Calculated properties

rock-salt CaSe (space group Fm-3m) by G₀W₀@r²SCAN => calculated E_g,dir − E_g (G0W0, no excitonic effects) 1.02 eV
monoclinic Sc3Te2Se2(0 0 1) surface (space group C2/m) by r2SCAN => surface energy γ 0.3 J/m²
LaHf3N5 (space group Cmcm) by r²SCANh => formation energy -1.9 eV/atom
monoclinic Mg2Fe2Ge2N (space group C2/m) by r2SCAN => maximum local magnetic moment 2.55 μB, μ_0M 0.00 T, abs(P(E_F)) 0.00 %, energy of the lowest non-ferromagnetic order relative to the ferromagnetic state -74 meV per magnetic atom
NpRh3Zn2 (space group P-3m1) by r2SCAN => magnetic moment per atom 0.5 μ_B/atom
Mg3Hf2In3 (space group P4/mmm) by r2SCAN => magnetic moment per atom 0.0 μ_B/atom
orthorhombic NaAg7Cr8Hf8S32 (space group Fmm2) by r2SCAN => atomic volume 21 Å³ per atom
spinel ZnIn2O4 by QSGW with the vertex => E_g (QSGW with vertex corrections) 4.20 eV, smallest direct gap in vertex-corrected quasiparticle self-consistent GW 4.23 eV
cubic Ru3Ge7 (space group Im-3m) by r2SCAN => shear modulus μ 31 GPa, Young's modulus of elasticity 86 GPa
uzonite (As4S5), chlorine at an interstitial site by the study of a defect in DD-RSH-CAM (with r²SCAN+rVV10's lattice and size correction) => DD-RSH-CAM donor transition level below the conduction band minimum 1.49 eV, defect acceptor ionization energy E_A − E_V from DD-RSH-CAM 1.59 eV, depth of the deepest CTL from the closest band edge (DD-RSH-CAM functional) 1.49 eV
Zr5RuSb3 (space group P63/mcm), (21-30) surface by PBEsol => surface energy γ 1.3 J/m²
monoclinic Ag2HgS2 (space group C2/m) by HSE06 => calculated smallest direct gap 2.27 eV, calculated E_g (with SOC) 1.69 eV
CaBe2N2 (space group I4/mcm), (001) surface by r2SCAN => surface energy γ 1.1 J/m²
orthorhombic Pd3Au5 (space group Cmmm) by r2SCAN => formation energy -0.1 eV/atom
cubic Ni3Zn(1 1 0) surface (space group Pm-3m) by r2SCAN => surface energy γ 2.1 J/m²
trigonal Na8Tl7PbNi8F48(0001) surface (space group P312) by r2SCAN => surface energy γ 0.3 J/m²
orthorhombic K2AsP2 (space group Fmmm) by optB86b-vdW => magnetic moment per atom 0.0 μ_B/atom
tetragonal LiSc8In23 (space group P4/mmm) by r2SCAN => theoretical density 6.98 g/cm^3, formation energy ΔE_cp relative to the most competing phases -4 meV atom⁻¹, cohesive energy 3.20 eV/atom, electronic DOS g(E_F) 0.42 per eV per atom
Na5V2N5 (space group C2/m), (100) surface by r2SCAN => VBM depth below vacuum 1.8 eV
triclinic BaSr3Ga8(SeO3)16 (space group P1) by HSE06 => formation energy -1.4 eV/atom
rhombohedral As2Te2Se (space group R-3m) by optB86b-vdW => exfoliation energy per unit area 24.8 meV/Å^2, ionisation energy of a free-standing layer 5.037 eV, net magnetic moment per unit area of a freestanding monolayer 0 μB per nm², calculated monolayer E_g,dir − E_g 0.14 eV, calculated ΔE_g (free-standing 1L − bulk) 0.42 eV
monoclinic SnNbO4 (space group Cm), silver at an interstitial site by the study of a defect (r²SCAN, against HSE06's band edges) => formation energy of the defect with the Fermi level at mid-gap, under growth conditions that favour it 1.44 eV, formation energy of the interstitial with the Fermi level at midgap, referenced to the pure element 1.44 eV
triclinic CrRh7Se36Cl24 (space group P1) by r²SCAN+rVV10 (remark: the magnetic order is undecided) => magnetic moment per atom 0.0 μ_B/atom
rhombohedral Ca2YBiO6(10-14) surface (space group R3) by r2SCAN (remark: may be polar) => surface energy γ 1.3 J/m²
orthorhombic Ba4Sn3O10 (space group Cmce), sulfur-on-tin substitution by the study of a defect in HSE06 (with r²SCAN's lattice and size correction) => donor ionisation energy E_C − E_D calculated with HSE06 2.10 eV, deepest defect energy level above the VBM or below the CBM, whichever is closer (DFT-HSE06) 2.10 eV
orthorhombic IrSiTe (space group Pbca) by HSE06 => calculated energy gap 1.0 eV
orthorhombic RbTl3O5(0 0 1) surface (space group Pnma) by r2SCAN (remark: with the NH3 split) => ΔE_ads(NH3) at a metal/metalloid cation site -0.89 eV, cation-site adsorption energy of H2O relative to that of NH3 0.12 eV
Ba2NiWO6 (space group Fm-3m) by r²SCAN+U => maximum local magnetic moment 1.73 μB, μ_0M 0.00 T, energy of the lowest non-ferromagnetic order relative to the ferromagnetic state -12 meV per magnetic atom [experiment: ordered moment = 2.3 μB (perovskite, for Ni, neutron diffraction)]
tetragonal TcBe16Sn15As32(1 0 1) surface (space group P-4) by r2SCAN => surface energy γ 0.8 J/m²
trigonal Ba2Cd6In (space group P-3m1) by r²SCAN+rVV10 => B_0 41 GPa
orthorhombic Sb2TeS5 (space group Cmcm) by r²SCAN+rVV10 => exfoliation energy per unit area 23.6 meV/Å^2, E_exf (no vdW term) 7.74 meV/Å^2
hexagonal HoZnIn (space group P63/mmc) by r2SCAN => B_0 73 GPa